According to r²SCAN, Ba1 Bi1 Ge1 Pt2 in #11 has an electrons per atom (filled shells, Ba 5p) of 6.0, a band centre from the Fermi level (filled shells, Ba 5p) of -13.47 eV, an electrons per atom (filled shells, Pt 5d) of 9.1, a band centre from the Fermi level (filled shells, Pt 5d) of -3.21 eV, an electrons per atom (filled shells, Ge 4s) of 1.6 and a band centre from the Fermi level (filled shells, Ge 4s) of -9.03 eV.

According to r²SCAN, Mg1 Sn8 Sr2 in #123 has an electrons per atom (filled shells, Sn 5s) of 1.7, a band centre from the Fermi level (filled shells, Sn 5s) of -6.91 eV, an electrons per atom (filled shells, Sn 5p) of 2.7 and a band centre from the Fermi level (filled shells, Sn 5p) of -2.57 eV.

According to r²SCAN, SrAuZnSn2 in I-4m2 has an electrons per atom (filled shells, Sn 5p) of 3.5 and a band centre from the Fermi level (filled shells, Sn 5p) of -2.95 eV.

At the r²SCAN level, Fe3Pt3Cu2 in Immm shows an electrons per atom (filled shells, Fe 3d) of 6.5, a band centre from the Fermi level (filled shells, Fe 3d) of -3.38 eV, an electrons per atom (filled shells, Pt 5d) of 9.1, a band centre from the Fermi level (filled shells, Pt 5d) of -3.79 eV, an electrons per atom (filled shells, Cu 3d) of 9.7 and a band centre from the Fermi level (filled shells, Cu 3d) of -2.90 eV.

According to r²SCAN, La1 Pt4 Y1 in #216 has an electrons per atom (filled shells, La 5d) of 2.3, a band centre from the Fermi level (filled shells, La 5d) of -3.28 eV, an electrons per atom (filled shells, La 4f) of 0.2, a band centre from the Fermi level (filled shells, La 4f) of -2.49 eV, an electrons per atom (filled shells, Y 4d) of 1.9 and a band centre from the Fermi level (filled shells, Y 4d) of -3.18 eV.

At the r2SCAN+rVV10 level, Cl12 Rb4 Rh1 Sb1 in #123 shows an electrons per atom (filled shells, Rb 4p) of 6.0, a band centre from the valence band top (filled shells, Rb 4p) of -9.82 eV, an electrons per atom (filled shells, Rh 4d) of 7.6, a band centre from the valence band top (filled shells, Rh 4d) of -1.95 eV, an electrons per atom (filled shells, Sb 5s) of 0.9 and a band centre from the valence band top (filled shells, Sb 5s) of -10.13 eV.

At the r²SCAN level, C-type Y₂O₃ shows an electrons per atom (filled shells, Y 4d) of 1.2, a band centre from the valence band top (filled shells, Y 4d) of -1.88 eV, an electrons per atom (filled shells, O 2p) of 4.9 and a band centre from the valence band top (filled shells, O 2p) of -1.33 eV.

At the r²SCAN level, Ac2PuH8 in Immm shows an electrons per atom (filled shells, Pu 5f) of 5.5, a band centre from the valence band top (filled shells, Pu 5f) of -0.90 eV, an electrons per atom (filled shells, H 1s) of 1.0 and a band centre from the valence band top (filled shells, H 1s) of -4.42 eV.

According to r²SCAN, Ag4 Ga2 Zn5 in #12 has an electrons per atom (filled shells, Ag 4d) of 9.9, a band centre from the Fermi level (filled shells, Ag 4d) of -5.17 eV, an electrons per atom (filled shells, Zn 3d) of 10, a band centre from the Fermi level (filled shells, Zn 3d) of -7.74 eV, an electrons per atom (filled shells, Ga 4s) of 1.4 and a band centre from the Fermi level (filled shells, Ga 4s) of -6.30 eV.

According to r²SCAN, Ag1 Rh4 Sb3 Sr2 in #115 has an electrons per atom (filled shells, Rh 4d) of 8.6, a band centre from the Fermi level (filled shells, Rh 4d) of -2.37 eV, an electrons per atom (filled shells, Ag 4d) of 9.8, a band centre from the Fermi level (filled shells, Ag 4d) of -4.83 eV, an electrons per atom (filled shells, Sb 5s) of 1.6 and a band centre from the Fermi level (filled shells, Sb 5s) of -10.19 eV.

At the r²SCAN level, Cu2 P1 Sn1 in #59 shows an electrons per atom (filled shells, Cu 3d) of 9.7, a band centre from the Fermi level (filled shells, Cu 3d) of -3.69 eV, an electrons per atom (filled shells, Sn 5s) of 1.7, a band centre from the Fermi level (filled shells, Sn 5s) of -7.10 eV, an electrons per atom (filled shells, Sn 5p) of 2.6 and a band centre from the Fermi level (filled shells, Sn 5p) of -3.62 eV.

According to r²SCAN, Nb1 Pt1 Zr2 in #123 has an electrons per atom (filled shells, Zr 4d) of 3.0, a band centre from the Fermi level (filled shells, Zr 4d) of -2.00 eV, an electrons per atom (filled shells, Nb 4d) of 4.4, a band centre from the Fermi level (filled shells, Nb 4d) of -1.34 eV, an electrons per atom (filled shells, Pt 5d) of 8.9 and a band centre from the Fermi level (filled shells, Pt 5d) of -3.94 eV.

According to r²SCAN, Au5 In1 Te1 in #123 has an electrons per atom (filled shells, Te 5s) of 1.9, a band centre from the Fermi level (filled shells, Te 5s) of -11.67 eV, an electrons per atom (filled shells, Te 5p) of 4.4 and a band centre from the Fermi level (filled shells, Te 5p) of -3.56 eV.

At the r2SCAN+U level, Bi4MnFe3O12 in P1 shows an electrons per atom (filled shells, Bi 6s) of 1.8, a band centre from the valence band top (filled shells, Bi 6s) of -8.78 eV, an electrons per atom (filled shells, Bi 6p) of 1.3, a band centre from the valence band top (filled shells, Bi 6p) of -4.02 eV, an electrons per atom (filled shells, Mn 3d) of 4.9 and a band centre from the valence band top (filled shells, Mn 3d) of -3.52 eV.

According to r²SCAN, RaGd2PtO5 in P4/mbm has an electrons per atom (filled shells, O 2p) of 5.0 and a band centre from the valence band top (filled shells, O 2p) of -2.90 eV.

According to r²SCAN, Au3 Cu1 Ga4 La2 in #115 has an electrons per atom (filled shells, La 5d) of 2.1, a band centre from the Fermi level (filled shells, La 5d) of -2.42 eV, an electrons per atom (filled shells, La 4f) of 0.2, a band centre from the Fermi level (filled shells, La 4f) of -1.88 eV, an electrons per atom (filled shells, Cu 3d) of 9.7 and a band centre from the Fermi level (filled shells, Cu 3d) of -2.93 eV.

At the r2SCAN+rVV10 level, C₉H₂₀ClO₃PV in #2 shows an electrons per atom (filled shells, V 3d) of 3.1, a band centre from the valence band top (filled shells, V 3d) of -3.17 eV, an electrons per atom (filled shells, H 1s) of 0.6, a band centre from the valence band top (filled shells, H 1s) of -5.39 eV, an electrons per atom (filled shells, C 2p) of 3.1 and a band centre from the valence band top (filled shells, C 2p) of -5.42 eV.

At the r2SCAN+rVV10 level, Se1 Te1 V1 in #12 shows an electrons per atom (filled shells, Se 4p) of 4.4 and a band centre from the Fermi level (filled shells, Se 4p) of -3.40 eV.

According to r2SCAN+rVV10, Ac2 La1 P4 Th1 in #10 has an electrons per atom (filled shells, Th 6d) of 2.5, an electrons per atom (filled shells, Th 5f) of 0.5, a band centre from the Fermi level (filled shells, Th 5f) of -2.06 eV, an electrons per atom (filled shells, P 3p) of 3.8 and a band centre from the Fermi level (filled shells, P 3p) of -2.47 eV.

At the r²SCAN level, Ir4 La2 Sb3 Sc1 in #115 shows an electrons per atom (filled shells, Ir 5d) of 8.2, a band centre from the Fermi level (filled shells, Ir 5d) of -2.93 eV, an electrons per atom (filled shells, Sb 5s) of 1.5, a band centre from the Fermi level (filled shells, Sb 5s) of -10.66 eV, an electrons per atom (filled shells, Sb 5p) of 3.4 and a band centre from the Fermi level (filled shells, Sb 5p) of -4.35 eV.

According to r²SCAN, Gd2Ru3Ge5 in Ibam has an electrons per atom (filled shells, Gd 5d) of 2.2, a band centre from the Fermi level (filled shells, Gd 5d) of -2.92 eV, an electrons per atom (filled shells, Gd 4f) of 7.1, a band centre from the Fermi level (filled shells, Gd 4f) of -5.34 eV, an electrons per atom (filled shells, Ru 4d) of 7.5 and a band centre from the Fermi level (filled shells, Ru 4d) of -2.53 eV.

According to r2SCAN+rVV10, Se3 Sn1 Tl4 in #140 has an electrons per atom (filled shells, Tl 6s) of 1.7, a band centre from the Fermi level (filled shells, Tl 6s) of -5.20 eV, an electrons per atom (filled shells, Tl 6p) of 1.2, an electrons per atom (filled shells, Sn 5s) of 1.8, a band centre from the Fermi level (filled shells, Sn 5s) of -6.28 eV and an electrons per atom (filled shells, Sn 5p) of 1.6.

According to r²SCAN, Ba1 Co2 Ga2 in #70 has an electrons per atom (filled shells, Ba 5p) of 5.9, a band centre from the Fermi level (filled shells, Ba 5p) of -13.33 eV, an electrons per atom (filled shells, Co 3d) of 7.9, a band centre from the Fermi level (filled shells, Co 3d) of -1.68 eV, an electrons per atom (filled shells, Ga 4s) of 1.4 and a band centre from the Fermi level (filled shells, Ga 4s) of -6.32 eV.

According to r²SCAN, monoclinic Ag₂CO₃ has an electrons per atom (filled shells, Ag 4d) of 9.8, a band centre from the valence band top (filled shells, Ag 4d) of -2.96 eV, an electrons per atom (filled shells, C 2p) of 1.4, a band centre from the valence band top (filled shells, C 2p) of -7.55 eV, an electrons per atom (filled shells, O 2p) of 4.8 and a band centre from the valence band top (filled shells, O 2p) of -4.88 eV.

According to r2SCAN+U+rVV10, Cl6 In1 Sc1 V1 in #163 has an electrons per atom (filled shells, Sc 3d) of 1.5, an electrons per atom (filled shells, In 5s) of 1.9, a band centre from the valence band top (filled shells, In 5s) of -2.49 eV, an electrons per atom (filled shells, In 5p) of 0.7, an electrons per atom (filled shells, V 3d) of 3.6 and a band centre from the valence band top (filled shells, V 3d) of -0.90 eV.

At the r2SCAN+U+rVV10 level, KCoBr2F in P21/m shows an electrons per atom (filled shells, F 2p) of 5.8 and a band centre from the valence band top (filled shells, F 2p) of -2.89 eV.

According to r²SCAN, Ag3 F6 Sc1 in #182 has an electrons per atom (filled shells, Ag 4d) of 9.9, a band centre from the valence band top (filled shells, Ag 4d) of -0.70 eV, an electrons per atom (filled shells, Sc 3d) of 1.0, a band centre from the valence band top (filled shells, Sc 3d) of -4.21 eV, an electrons per atom (filled shells, F 2p) of 5.7 and a band centre from the valence band top (filled shells, F 2p) of -3.61 eV.

According to r²SCAN, Mo1 N4 Rb2 Ti1 in #82 has an electrons per atom (filled shells, N 2p) of 4.2 and a band centre from the valence band top (filled shells, N 2p) of -2.28 eV.

At the r²SCAN level, As4 Hf3 Rh4 in #6 shows an electrons per atom (filled shells, Hf 5d) of 3.0, a band centre from the Fermi level (filled shells, Hf 5d) of -3.02 eV, an electrons per atom (filled shells, Rh 4d) of 8.3, a band centre from the Fermi level (filled shells, Rh 4d) of -3.03 eV, an electrons per atom (filled shells, As 4s) of 1.5 and a band centre from the Fermi level (filled shells, As 4s) of -12.25 eV.

At the r²SCAN level, As2 Rh1 Sc6 in #189 shows an electrons per atom (filled shells, As 4p) of 4.1 and a band centre from the Fermi level (filled shells, As 4p) of -3.68 eV.

At the r²SCAN level, F1 H1 O3 P1 Rb1 in #14 shows an electrons per atom (filled shells, Rb 4p) of 6.0, a band centre from the valence band top (filled shells, Rb 4p) of -7.82 eV, an electrons per atom (filled shells, H 1s) of 0.4, a band centre from the valence band top (filled shells, H 1s) of -7.43 eV, an electrons per atom (filled shells, P 3p) of 1.1 and a band centre from the valence band top (filled shells, P 3p) of -4.67 eV.

According to r²SCAN, LaScIr2Al in I-4m2 has an electrons per atom (filled shells, Ir 5d) of 8.1, a band centre from the Fermi level (filled shells, Ir 5d) of -2.78 eV, an electrons per atom (filled shells, Al 3p) of 2.1 and a band centre from the Fermi level (filled shells, Al 3p) of -3.21 eV.